Computed values

Formula & Symmetry & Theory & Remark & Mixing enthalpy with respect to Pm Sn$_2$Ge$_5$Si and Pm Sn$_2$Ge$_5$C [meV/atom] \\
\hline
Sn$_4$Ge$_{10}$SiC & Pm & DFT-r2SCAN & doubtful: it includes the strain energy of another functional's geometry & -60.62 \\